Simulation summary

According to TM, the neutral point defect Ni_Pd in ScPdNi4 (space group F-43m) (24-atom cell) has a density of states N(E) averaged over approximately E_F ± 0.4 eV of 1.340 states/eV per atom.
At the rVV10 level, the neutral point defect Te_Se (next to 6 Sb) in ScSbSeTe2 (space group C2/m) (30-atom cell) (remark: doubtful: it relaxed to a cell whose proportions differ from the given one's by over 8%) shows a density of states N(E) averaged over approximately E_F ± 0.4 eV of 0.237 states/eV per atom.
According to r²SCAN, the point defect Ge_Pt in Pt3In2 (space group P63/mmc) (1 in 24) has a density of states N(E) averaged over approximately E_F ± 0.4 eV of 0.265 states/eV per atom.
According to HSE06, the neutral point defect Li_i in Li4Ba3Bi4 (space group C2/m) (33-atom cell) has a density of states N(E) averaged over approximately E_F ± 0.4 eV of 0.075 states/eV per atom.
At the TASK level, Hf4CrN3 (space group P63/mmc) shows a density of states N(E) averaged over approximately E_F ± 0.4 eV of 0.341 states/eV per atom, a spin polarization ratio near the Fermi energy of 22.59 % and a largest local magnetic moment (spin contribution) of 3.417 μB.
According to PBEsol, the point defect B_O in Ti6CO2 (space group P-31m) (1 in 6) has a density of states N(E) averaged over approximately E_F ± 0.4 eV of 0.843 states/eV per atom.
At the PBEsol level, the point defect Cl_C (site 2 of 3) in Ti8C5 (space group R-3m) (20% Cl) shows a density of states N(E) averaged over approximately E_F ± 0.4 eV of 0.513 states/eV per atom.
At the LDA level, 1T-PdSe2 shows a density of states N(E) averaged over approximately E_F ± 0.4 eV of 0.408 states/eV per atom.
According to r²SCAN, As substituting for Sb in CaPtSb (space group Pnma) (25% As) has a density of states N(E) averaged over approximately E_F ± 0.4 eV of 0.389 states/eV per atom.
At the HISS level, ε-Ni3N shows a density of states N(E) averaged over approximately E_F ± 0.4 eV of 0.351 states/eV per atom.
According to AM05, a neutral H interstitial in TaW7 (space group P-4m2) (32-atom cell) has a density of states N(E) averaged over approximately E_F ± 0.4 eV of 0.468 states/eV per atom.
According to r²SCAN, the neutral point defect V_Pd (site 2 of 4) in Pd3Bi (space group Pmma) (32-atom cell) has a density of states N(E) averaged over approximately E_F ± 0.4 eV of 0.480 states/eV per atom.